Compound	System	Method	Remark	Result
rutile TiO2	(100) film clamped to the lattice of WO2, space group C2	PBEsol	not checked against measurements	strain energy relative to the stress-free cell 167.1 meV per formula unit; mean in-plane stress (positive if tensile) -8.6 GPa; strain imposed on the film's plane through the basal lattice constant (positive if tensile) 6.46 %; strain imposed on the film's plane through lattice constant c (positive if tensile) -5.80 %
RP-structured Ca2HfO4	(001) epilayer with +2% biaxial strain, Pbca structure	r2SCAN+rVV10	not checked against measurements	strain energy relative to the stress-free cell 65.8 meV per formula unit; mean in-plane stress (positive if tensile) 4.8 GPa